Simulation summary

crystal	case	theory	remark	highest harmonic wavenumber of the defect's atoms, with the host held [cm-1]	mean Bader charge of that O [e]
water molecule taken up intact or as two OH groups by amorphous InGaZnO4 formed by cooling at 270 kelvin per picosecond	charge 0, as two hydroxyls, with O bonded to Zn at 2.12 Å, In at 2.20 Å, In at 2.26 Å, and O bonded to Zn at 1.92 Å, In at 2.10 Å	r²SCAN	a learned potential made the glass	3741	-1.29